Ni1 O8 P2 Sr2 (space group P2$_{1}$/c, No. 14) by r²SCAN+U shifted to the HSE06 gap → direct optical absorption onset E$_{onset}$ at 1 μm⁻¹ 5.92 eV, calculated blueshift of the absorption onset from the bandgap 0.60 eV, direct optical absorption onset E$_{onset}$ at 10 μm⁻¹ 6.39 eV, coefficient of direct absorption for 589 nm light 0.00 per μm, η$_{max}$ of an ideal 0.5 μm thick solar cell (direct transitions only) 0.0 %
Ga4 Hg1 P4 Se1 (space group R3m, No. 160) by r2SCAN → linear pressure coefficient of E$_{g}$ 72.6 meV/GPa, calculated bandgap volume deformation potential α$_{V}$ -5.73 eV, calculated volume deformation potential of the minimum direct band gap -5.73 eV, bulk modulus 78.9 GPa